γ-iron disilicide, (111) biaxial strain, ε∥ = +1.5%, ε⊥ = 0 by r2SCAN meta-GGA => near-Fermi-level density of states (DOS, window half-width ≈ 0.2 eV) 0.868 states/eV per atom, Fermi-surface average of vF 4.124 10⁵ m/s, ΔE vs. the undeformed cell 7.239 meV atom⁻¹, half-trace of the in-plane stress tensor (compression negative) 5.892 GPa
rhombohedral Cd₅Zn₂Se₇ in R3m, rhombohedral, +0.5% equibiaxial strain in (0001) by Stillinger-Weber (force field) => V/N 26.3 Å3/atom
cubic Y₃PbC in Pm-3m, cubic, +1.6% equibiaxial strain in (110) by DFT-LDA => near-Fermi-level density of states (DOS, window half-width ≈ 0.2 eV) 0.492 states/eV per atom
hexagonal Bi₂Si₃O₉ in P6₃/m, hexagonal, ε_[1-100] = -2.4%, uniaxial by DFT (PBEsol) => hole effective mass mh* harmonically averaged over directions 1.907 m_e, ΔE vs. the undeformed cell 3.265 meV atom⁻¹, σ (uniaxial, tension positive) -2.938 GPa
trigonal PbZnTe₂ in P3m1, trigonal by r2SCAN meta-GGA => ΔEf -0.40 eV/atom
trigonal NaZr₂Cl₆ in P-31m, trigonal by r2SCAN meta-GGA => near-Fermi-level density of states (DOS, window half-width ≈ 0.2 eV) 0.966 states/eV per atom
monoclinic C₆H₅AsO₃ in P2₁/m, monoclinic, pressurized to 1 GPa by r²SCAN+D3(BJ) (remark: doubtful: two programs disagree under rVV10) => electron band mass 1.86 m_e
hexagonal YNi₂Pb in P6₃/mmc, hexagonal by optB88-vdW => near-Fermi-level density of states (DOS, window half-width ≈ 0.2 eV) 0.634 states/eV per atom
trigonal BaMg₂P₂O₈ in P-3, trigonal, -2% equibiaxial strain in (0001) by TASK => electron band mass 0.55 m_e
orthorhombic Ru₃PtNi₂ in Pmma, orthorhombic by rev-vdW-DF2 (remark: doubtful: it includes the strain energy of another functional's geometry) => ΔEf 0.16 eV/atom
Cu3SeF8 in C222, on the lattice of Cu3TeF8 by r2SCAN meta-GGA => near-Fermi-level density of states (DOS, window half-width ≈ 0.4 eV) 0.296 states/eV per atom, near-EF spin polarization -97.34 %, maximum spin magnetic moment on a single atom 0.374 Bohr magnetons
monoclinic MnRh₂SeO₈ in P2/m, monoclinic, constrained to the MnRh₂TeO₈ lattice by OFR2 => magnetic moment 0.16 μB/atom
orthorhombic TaMnNi₅Rh in Pmmm, orthorhombic, ε_[010] = +0.8%, uniaxial by r2SCAN meta-GGA => power reflection coefficient at 589 nm 62.80 %, optical constant n at 589 nm 4.583, k (589 nm) 4.256, optical constant n at 193 nm 1.125, k (193 nm) 2.202
cubic RhRu₇ in Fm-3m, cubic by HSE06 hybrid DFT => V/N 13.3 Å3/atom
tetragonal LiFeSe₂ in I-42d, tetragonal by DFT (PBEsol) (remark: not the ground state) => ΔEf -0.40 eV/atom
rhombohedral Al₅NPAs₃ in R3m, rhombohedral, pressurized to 6 GPa by HSE06 hybrid DFT => V/N 18.5 Å3/atom